With HSE, we obtain for an O vacancy with added H near the HfO2/Si(001) interface (6.5 Å into amorphous HfO2 from interface 1, the upper Si(001) face against HfO2) (remark: one site in one model; shallow levels aren't counted) a stable charge across the gap of Si of 1 e.
With LAK ΔSCF on r2SCAN geometries, we obtain for an O atom (neighbours Ga at 2.11 Å (which has 5 O), In at 2.16 Å (5 O), In at 2.18 Å (5 O), In at 2.20 Å (6 O); 3.09 Å from the defect) at an O vacancy (charge +2; the missing O was bonded to 1 Ga and 2 Zn; nearest metals Zn at 2.1 Å, Ga at 2.1 Å, Zn at 2.9 Å, In at 2.9 Å and Ga at 3.1 Å) in amorphous InGaZnO4 (cooled at 3 K/ps) (remark: not checked against measurements; a learned potential made the glass; includes a lasting rearrangement of the glass; without the cell's charged background, about 0.2 eV higher per unit of positive charge) a core-level O 1s binding-energy shift (relative to its element's mean in the defect-free film) of -0.43 eV.
Calculations on Si on Hf's site near the interface of monoclinic HfO2(001) on amorphous SiO2 (0.4 Å into monoclinic HfO2 from interface 2, site bonded to 7 O) with r²SCAN (remark: one site in one model; includes a wider rearrangement of the stack; involves a charge at which the stack's own anions bond to each other; the same calculation in HSE06 missed its lab check) yield an effective correlation energy U (charge +1) of -0.23 eV.
Calculations on the recoil ejection of Cl from the surface of single-layer MoS2 loaded with 2.9 nm⁻² of added Cl (single trajectory, Cl bonded to 2 Mo atoms of the slab and 4.29 Å lower than the highest atom, given 4.789 eV of kinetic energy along the outward normal, 1.40 nm² supercell, T = 0 K) with r2SCAN molecular dynamics yield a magnetic moment within the Cl's atomic spheres (at 125.3 fs) of 0.40 μB, a magnetic moment within the Cl's atomic spheres (at 159.27 fs) of 0.50 μB, a magnetic moment within the Cl's atomic spheres (at 193.25 fs) of 0.56 μB, a magnetic moment within the Cl's atomic spheres (at 227.22 fs) of 0.60 μB, a magnetic moment within the Cl's atomic spheres (at 265.44 fs) of 0.59 μB and a magnetic moment within the Cl's atomic spheres (at 307.9 fs) of 0.57 μB.
With DD-PBE0, we obtain for O_i in a-Ga-Zn-O (Ga:Zn = 1:5) (remark: a learned potential made the glass; not checked against measurements; it may sooner change its charge at some sites; a lower hop is often missed) a standard deviation over sites of the lowest single-hop barrier (charge -2, the spare oxide ion moves on) of 0.28 eV.
Calculations on a Rh_{Ti} center in tetragonal O3SrTi (spin magnetic moments of 1 and 0 μB in charge states 0 and -1, respectively) with r²SCAN (remark: the carrier changes its orbital on the way; depends on the cell's size; may include a distortion of the host itself; such barriers missed their lab check, and real ones can be far lower) yield a classical capture barrier from the configuration-coordinate curves (electron capture at charge 0) of 0.24 eV, a Marcus capture barrier (electron capture at charge 0) of 0.23 eV and a Marcus capture barrier (hole capture at charge -1) of 0.00 eV.
With LAK on r2SCAN geometries, we obtain for a Ga atom (bonded to 4 O; 3.06 Å from the defect) at an O vacancy holding two H (charge 0; as two H on metals; the missing O was bonded to 1 In and 2 Ga; nearest metals Ga at 2.0 Å, Ga at 2.2 Å, In at 2.3 Å, Ga at 2.8 Å and Ga at 3.5 Å) in a-In-Ga-O (cation ratio In:Ga = 1:2) (remark: such values missed their lab check; a learned potential made the glass) a quadrupole coupling C_Q of ⁷¹Ga of 20.2 MHz.
With ωB97M-V//r2SCAN+rVV10, we obtain for the reaction O-H* + NiCp2 → O-Ni(C5H5)* + CpH (first ligand exchange) on hydroxylated HfO2 (monoclinic) (-111), 2.3 terminal + 2.3 bridging OH/nm^2 (periodic surface cell, 1.31 nm²) (remark: not checked against measurements) an adsorption energy before reaction (negative if bound) of -0.95 eV, a reaction energy (from the separated reactants to the separated products, at the best site found) of -0.03 eV and a reaction energy (from the separated reactants to the adsorbed products, before desorption) of -0.35 eV.
Calculations on the etch step *NiCl + *Cl → NiCl2(g) (the Ni is an adatom, and takes Cl from the terrace) on Ni(111) with 4.8×10¹⁴ Cl/cm² on its terrace (0.83 nm^2 surface supercell) with RPBE//r2SCAN+rVV10 (remark: not checked against measurements; another form of the site takes a further ligand with no barrier; the open-shell product is less sure; the saddle may be that of another motion) yield an overall barrier (largest rise from any state to a later one, desorption included) of 1.27 eV.
With PBEsol ΔSCF on r2SCAN+rVV10 geometries, we obtain for an O atom (bonded to C) of intact adsorbed CO on clean (110) surface of In0.5Ga0.5As (0.69 nm⁻² coverage) (remark: not checked against measurements; the alloy is an ordered stand-in; less sure, as electrons probably drifted into a level that the hole pulls down) a core-level O 1s binding-energy shift (relative to O bonded to C in gaseous CO) of -3.81 eV.
Calculations on H_i defect in amorphous In-Hf-Zn oxide, cation ratio In:Hf:Zn = 3:1:2 (realization no. 6 of the 145-atom cell) with HSE06 (relaxed in HSE06) (remark: a learned potential made the glass; not checked against measurements; the RPA puts such levels lower in energy) yield a transition level below conduction band (+1/-1, between each charge's most stable site, counting only the hydride at -1) of -0.77 eV and a transition level below conduction band (+1/-1, between each charge's most stable site) of -0.17 eV.
Calculations on a surface Co atom (bonded to 7 Si, and to In of the adsorbate; 0.6 Å below the adsorbate-free surface's top heavy atom) beside intact adsorbed InMe3 on clean CoSi2(111) with the surface stacking sequence Si/Co/Si (0.91 nm⁻² coverage) with RPBE ΔSCF on r2SCAN+rVV10 geometries (remark: its lab check passed, but had no case like this; at best metastable, as a reacted form is lower) yield a core-level Co 2p3/2 binding-energy shift (relative to the substrate's own line) of -0.25 eV.
Calculations on diffusion of interstitial Fe in Si2Ta (P6222) with optB86b-vdW on r2SCAN geometries (remark: not checked against measurements) yield a migration barrier (along [001]) of 2.62 eV, a migration barrier (in all three dimensions) of 2.74 eV and a solution energy at the highest saddle (against bulk Fe) of 4.01 eV.
With rev-vdW-DF2//r2SCAN+rVV10, we obtain for the etch step (*Ge)2(*SiH)GeH + I(g) → (*Ge)2(*SiH)Ge• + HI(g) (I• taking H) on (100)-(2×1) Si0.5Ge0.5 with one H on each dimer atom (1.22 nm^2 surface supercell) (remark: r2SCAN+rVV10 missed its lab check on barriers; a barrierless path may exist; a lower path may exist; no saddle was found; one random arrangement of the alloy; semilocal DFT tends to lower or remove radicals' barriers) an activation barrier (from the adsorbed state) of 0.38 eV.
Calculations on Y on Al's site next to Zr on Al's site in wurtzite AlN (P63mc) (charge 0, spin 1/2, about Cs symmetry, nucleus: Al with 4 N at 1.86 to 1.90 Å, 3.21 Å from the atom with the most spin, mean of 2 alike) with r2SCAN on HSE06 geometries (remark: the isotropic part lacks core polarization) yield an isotropic ²⁷Al hyperfine coupling a of 17.8 MHz and an axial ²⁷Al hyperfine coupling b (A∥ = a + 2b) of 1.22 MHz.
With RPBE//r2SCAN+rVV10, we obtain for the removal of one surface atom as GeCl4(g) on Cl-exchanged Ge(111):H (one H per top Ge atom) with 4.8 H per nm² converted to Cl (1.25 nm^2 surface supercell) (remark: not checked against measurements; an upper bound) a removal energy (at the easiest site found, with any ligands taken from the surface) of 3.24 eV.
With HSE, we obtain for the •Si≡Si3 defect near the HfSiO4/Si(001) interface (0.6 Å into the Si from interface 1, the upper (001) face of Si against HfSiO4, total charge +1, reaction: Si-H + H on an anion → bare Si + H2) (remark: one path at one site in one model; the H2 is bound to the site; this method missed its lab check) an energy of the transition state relative to the neutral dangling bond alone, H2 in the gas and a hole at the valence edge of Si of -0.02 eV and an energy of the final state relative to the neutral dangling bond alone, H2 in the gas and a hole at the valence edge of Si of -0.17 eV.
With LAK ΔSCF on r2SCAN geometries, we obtain for a random atom in a-In–Ga–Zn–O with cation ratio In:Ga:Zn = 1:4:1 (no defects introduced) (remark: not checked against measurements; a learned potential made the glass) a core-level Ga 2p binding-energy shift (relative to its element's mean in the defect-free film, mean over 16 sites) of -0.01 eV, a core-level Ga 2p binding-energy shift (relative to its element's mean in the defect-free film, lowest of 16 sites) of -0.36 eV, a core-level Ga 2p binding-energy shift (relative to its element's mean in the defect-free film, highest of 16 sites) of 0.37 eV, a scatter (1σ) of the core-level Ga 2p binding-energy shift (over 16 sites) of 0.19 eV, a core-level In 3d binding-energy shift (relative to its element's mean in the defect-free film, mean over 16 sites) of -0.07 eV and a core-level In 3d binding-energy shift (relative to its element's mean in the defect-free film, lowest of 16 sites) of -0.50 eV.
With r2SCAN with half a core hole, we obtain for an O atom (of a hydroxyl; neighbours In at 2.23 Å (which has 6 O), In at 2.26 Å (5 O); H at 0.971 Å; 0.97 Å from the defect) at interstitial H (charge +1; as a hydroxyl; nearest metals In at 2.6 Å, In at 2.6 Å, In at 2.8 Å, Ga at 2.8 Å and Ga at 3.0 Å) in a-In-Ga-O (cation ratio In:Ga = 2:1) (remark: such values missed their lab check; a learned potential made the glass) a shift of the onset of the O K-edge absorption (relative to the same atom without the defect) of 2.07 eV and a shift of the centroid of the O K-edge absorption (relative to the same atom without the defect) of 1.09 eV.
With r2SCAN+rVV10, we obtain for polar orthorhombic (Pca21) ZrO2 with Ge on 3.12% of the cation sites and Sn on 3.12% of the cation sites (stress-free, one quasi-random Zr30GeSnO64 cell) an effective coordination number of Ge of 5.5, a mean bond length of Ge of 1.921 Å, an effective coordination number of Zr of 6.6, a mean bond length of Zr of 2.140 Å, an effective coordination number of Sn of 6.2 and a mean bond length of Sn of 2.099 Å.
Calculations on Al on C's site next to Al on C's site in C (Fd-3m) (in its lowest form at each charge) with r²SCAN (remark: the pair may not be bound) yield a transition level above valence band (0/-1) of 3.33 eV, a pressure coefficient of the transition level's height above the valence band (0/-1) of 10 meV/GPa and a pressure coefficient of the transition level's depth below the conduction band (0/-1) of -4 meV/GPa.
Calculations on a N_{i} center in HfO4Zr (Pc) (μ_tot(q = +3) = 0 μB, μ_tot(q = +2) = 1 μB, q = +3 in a metastable atomic configuration) with DD-r2SCAN (remark: such values missed their lab check) yield a vertical emission energy if radiative (electron capture at charge +3) of 3.54 eV.
Calculations on V_S + H near the interface of amorphous HfO2 on single-layer MoS2 (at a depth of 1.5 Å in single-layer MoS2 from interface 1) with HSE06+D3(BJ) (remark: one site in one model; the passivant doesn't stay bonded at the defect; its depth differs with its charge; not checked against measurements) yield a binding energy (positive if bound) relative to a free H atom (charge +1 before and after) of 4.75 eV, a binding energy (positive if bound) relative to a free H atom (Fermi level at the VBM of monolayer MoS2) of 4.75 eV, a binding energy (positive if bound) relative to a free H atom (Fermi level at mid-gap of monolayer MoS2) of 3.89 eV and a binding energy (positive if bound) relative to a free H atom (Fermi level at the CBM of monolayer MoS2) of 3.22 eV.
Calculations on H_i defect in amorphous In-Si-Zn oxide, cation ratio In:Si:Zn = 3:1:2 (per-site values, averaged) with HISS + transition-state theory with r2SCAN prefactors (remark: a learned potential made the glass; not checked against measurements) yield a log10 of the lowest-barrier hop's rate per second (charge +1, the proton moves to another O, at 100 °C) of 4.0, a log10 of the lowest-barrier hop's rate per second (charge +1, the proton moves to another O, at 250 °C) of 6.7 and a log10 of the lowest-barrier hop's rate per second (charge +1, the proton moves to another O, at 400 °C) of 8.2.
With r²SCAN, we obtain for an O atom (bonded to 1 In, 1 Ga and 2 Zn at 1.86 to 2.34 Å) in a-In–Ga–Zn–O with cation ratio In:Ga:Zn = 1:2:1 (quenched structure 6, no defects) (remark: such values missed their lab check; a learned potential made the glass) a quadrupole coupling C_Q of ¹⁷O of 2.30 MHz and a field-gradient asymmetry η of 0.75.
Calculations on the aqueous cleavage of the Si-O bond of Si-OH at a bridgehead of the cage Si(OSiH2O)3SiH (a cluster model of SiO2) by H3PO4 (explicit solvation by 3 further H2O, 1 mol dm⁻³ etchant, by an associative mechanism) with r2SCAN-D4/SMD//B3LYP-D4 (remark: this method missed its lab check) yield a Gibbs energy barrier at 25 °C (largest rise from the reactants or any minimum reached first) of 62.6 kJ/mol and a log10 of the Eyring rate per bond in s⁻¹ (25 °C, 1 mol/L of etchant) of 1.8.
Calculations on the V_{O}–H_{i} center in α-quartz O2Si (spin magnetic moments of 0 and 1 μB in charge states +1 and 0, respectively) with DD-r2SCAN (remark: one charge is never the lowest (negative U); one vibration describes it poorly; from an extrapolated curve; such barriers missed their lab check, and real ones can be far lower) yield a classical capture barrier from the configuration-coordinate curves (electron capture at charge +1) of 0.03 eV and a Marcus capture barrier (electron capture at charge +1) of 0.00 eV.
With rev-vdW-DF2, we obtain for the Br adatom on Ta-precovered, Al-terminated Al3Ta(110) (17.9 Ta/nm²) (cell cross-section 1.4 nm^2) a shortest bond from adsorbate Br to surface Ta of 2.72 Å.
With PBEsol on r2SCAN+rVV10 geometries, we obtain for a shorted metal-ferroelectric-metal structure of Pca2_1 HfO2(001) with Ti-terminated TiN(111) as top and bottom electrodes (8 cation planes thick, rock-salt TiN strained to fit the film, abrupt single-domain model, polarization counted from cubic fluorite, with 1/2 O removed and 1/2 F added for each outermost cation at its top interface, at the bottom electrode) (remark: the same calculation in r2SCAN+rVV10 missed its lab check; includes any change in the interface's bonding) a change in the electron barrier on polarization switching (pointing away from the electrode minus toward it) of -0.22 eV.
With r²SCAN, we obtain for the Zn_{Al}–Zn_{Al} center in alpha-Al2O3 (ground-state configuration in each charge state) (remark: the spin is unsure; the supercell may bias an open shell's anisotropy; not checked against measurements) a slope of the formation energy with tensile biaxial strain in the (001) plane (charge +1, Fermi level at the valence band top) of -126 meV/%, a slope of the formation energy with tensile strain under uniaxial stress along [100] (charge +1, Fermi level at the valence band top, minimum over orientations) of -58 meV/% and a slope of the formation energy with tensile strain under uniaxial stress along [100] (charge +1, Fermi level at the valence band top, maximum over orientations) of -33 meV/%.
With rev-vdW-DF2, we obtain for CH3C(ads) → CH2C(ads) + H(ads) on the Ir(100) surface (remark: not checked against measurements) a reaction energy (each species adsorbed separately) of 0.09 eV.
With PBEsol on r2SCAN+rVV10 geometries, we obtain for perovskite-phase RbNbO3 (stress-free, space group Amm2, pseudocubic axes a ≤ b ≤ c) (remark: this method missed its lab check; the perovskite cell is probably only metastable; one mode may be slightly unstable) an optical permittivity along a of 5.87, an optical permittivity along b of 4.96 and an optical permittivity along c of 4.96.